Computed values

| crystal | system | method | remark | result |
|---|---|---|---|---|
| gaseous Ir(hfac)(C2H4)2 | name: bis(ethylene)(hexafluoroacetylacetonato)iridium | ωB97M-V//ωB97X-D3(BJ) | - | change in the cation's energy on relaxing from the neutral's geometry -0.19 eV; change in the anion's energy on relaxing from the neutral's geometry -0.37 eV |
| a free-standing (101) film of 5 cation layers cut from tetragonal (P42/nmc) ZrO2 | indexed on a 3.6 × 3.6 × 5.2 Å cell, with 2 × (O replaced by NH) on each face per 45 Å² cell | r²SCAN on r²SCAN+rVV10 geometries | not checked against measurements | surface energy (mean of both faces, relative to the crystal and free NH3 and H2O at 0 K) 2.0 J/m2; energy relative to the bulk monoclinic (P21/c) phase and free NH3 and H2O at 0 K 641.9 meV per cation; energy of the crystal that it was cut from relative to the bulk monoclinic (P21/c) phase 79.8 meV per cation; energy change from the bare film (per O replaced by NH, taking up NH3 and giving off H2O, negative if favorable) 1.053 eV |
| thermal ALD of Rh on Rh(111) from RhCl3, then Si2H6 | doses: 10 Pa for 2 s then 100 Pa for 10 s, with 5 s purges | a mean-field microkinetic model on optB88-vdW//rev-vdW-DF2 (worse than guessing on published processes) | this model missed its lab check; some by-products' volatility is assumed; unlimited, CVD-like growth from an endless supply of gas | net Rh growth per cycle (400 °C) 70 atoms/nm² |
| interstitial F in non-crystalline In2O3 | fluoride site in the -1 state, F bound to 2 In (2.20, 2.31 Å), E_F at the CB edge, ref. ½F2 | HISS | a learned potential made the glass; not checked against measurements; one site in one model | formation energy (charge -1) -3.46 eV |
| (111) face of TiN with a full O adlayer, one-third H-capped, occupying the positions of the missing next N layer | Cl atom (bonded to Al; accepting an H bond from O) of intact adsorbed AlMe2Cl, surface coverage 1.08 nm⁻² | r²SCAN ΔSCF on r²SCAN+rVV10 geometries | not checked against measurements; an idealized termination; the hole is probably overscreened in this small cell | core-level Cl 2p3/2 binding-energy shift (relative to Cl bonded to Al in gaseous AlMe2Cl, after adding the adsorbate-free surface's work function) -2.76 eV; final-state (screening) part of the Cl 2p3/2 shift (relative to Cl bonded to Al in gaseous AlMe2Cl, after adding the adsorbate-free surface's work function) -1.57 eV |
| α-cristobalite SiO2(101) terminated by 4.9 non-geminal single silanol groups per nm² | reaction O-WF5* + AlHMe2 → O-WHF4* + AlMe2F (ligand swap with a co-reactant; following O-H* + WF6 → O-WF5* + HF; the grafted W is bonded to one O of the surface), 1.63 nm² surface cell | RPBE//r²SCAN+rVV10 | not checked against measurements | adsorption energy before reaction (negative if bound) -0.51 eV; reaction energy (from the separated reactants to the separated products) -0.30 eV; reaction energy (from the separated reactants to the separated products, at the best site found) 0.14 eV; reaction energy (from the separated reactants to the adsorbed products, before desorption) -0.72 eV; desorption energy of the gaseous product 0.42 eV |
| [CdF(H2O)5]⁺ + F⁻ ⇌ [CdF2(H2O)4] + H2O in water | - | DLPNO-CCSD(T)/CBS//B3LYP-D4 plus ωB97M-V/SMD solvation with no outer waters | the same calculation in ωB97M-V/SMD missed its lab check; the method's mean absolute error on like measurements is 9.5 log units | log10 of the binding constant at 25 °C 10.4 |
| amorphous In-Ga-Zn-O (In:Ga:Zn = 2:1:3) | O atom (neighbours Zn at 1.96 Å (which has 3 O), Zn at 1.97 Å (4 O), In at 2.20 Å (4 O); 2.6 Å from the defect) at an O vacancy (charge +1; the missing O was bonded to 1 In and 2 Zn; nearest metals Zn at 1.6 Å, In at 2.0 Å, Zn at 2.5 Å, Zn at 3.3 Å and Zn at 3.4 Å) | LAK on r²SCAN geometries | not checked against measurements; a learned potential made the glass; the structure isn't a minimum in HSE06; it may ionize in a larger cell; this form is never the stable one in HSE06 | isotropic ¹⁷O hyperfine coupling -119 MHz; principal ¹⁷O hyperfine value (smallest in size) -99.0 MHz; principal ¹⁷O hyperfine value (middle in size) -99.0 MHz; principal ¹⁷O hyperfine value (largest in size) -159 MHz |